{"formula": "CsKTa2O6", "sg": "C2/m", "xc": "r²SCAN", "formation energy [eV per atom]": -2.86}